Simulation summary

| Formula | Space group | System | Theory | Result |
|---|---|---|---|---|
| CsCl-type RuSi | Pm-3m | +1% biaxial strain in the (001) plane | PBEsol | softest optical mode frequency at q = 0 (negative if unstable) 227.5 cm-1 |
| tetragonal LaNbO4 | P-4m2 | - | MACE-MPA-0 (machine-learned potential) | softest optical mode frequency at q = 0 (negative if unstable) -221.8 cm-1 |
| monoclinic AlN6Sc4Y | C2 | - | PBE | softest optical mode frequency at q = 0 (negative if unstable) 101.6 cm-1 |
| Ag2NiSn | Fm-3m | - | PET-OMat-S (machine-learned potential) | softest optical mode frequency at q = 0 (negative if unstable) 94.71 cm-1 |
| trigonal Mg3Sb2 | - | (0001) in-plane biaxial strain of -1.5% | PBEsol | softest optical mode frequency at q = 0 (negative if unstable) 78.27 cm-1 |
| Ta2O5 | Cmmm | - | PBEsol | softest optical mode frequency at q = 0 (negative if unstable) 10.12 cm-1 |
| Sb4SeTe5 | - | two-dimensional crystal, isotropic in-plane strain of +0.5% | PET-MAD-S 1.6 (machine-learned potential) | softest optical mode frequency at q = 0 (negative if unstable) 36.22 cm-1 |
| Sc2YAlN4 | C2/m | - | PBE | softest optical mode frequency at q = 0 (negative if unstable) -107.2 cm-1 |
| monoclinic Mg5O7Zn2 | C2/m | - | PBEsol | softest optical mode frequency at q = 0 (negative if unstable) 159.2 cm-1; mean electronic dielectric constant ε_∞ 3.776; long-wavelength index of refraction (isotropic average) 1.943 |
| hcp Y | - | - | PBEsol | softest optical mode frequency at q = 0 (negative if unstable) 88.63 cm-1 |
| rhombohedral Al3Fe3O4S4 | R3m | - | PET-OMat-S (machine-learned potential) | softest optical mode frequency at q = 0 (negative if unstable) 69.29 cm-1 |
| beta′-NbRu | - | P = 12 GPa | PET-OMat-S (machine-learned potential) | softest optical mode frequency at q = 0 (negative if unstable) 171.1 cm-1 |
| monoclinic Mg3N4Zn3 | P2/m | - | PBE | softest optical mode frequency at q = 0 (negative if unstable) 41.62 cm-1 |
| trigonal NbTa2 | P-3m1 | - | PBE | softest optical mode frequency at q = 0 (negative if unstable) 95.43 cm-1 |
| trigonal CdPbS2 | P3m1 | - | PBE+D3(BJ) | softest optical mode frequency at q = 0 (negative if unstable) 13.57 cm-1 |
| orthorhombic Al2N3Y | Immm | - | rev-vdW-DF2 | softest optical mode frequency at q = 0 (negative if unstable) -234.9 cm-1 |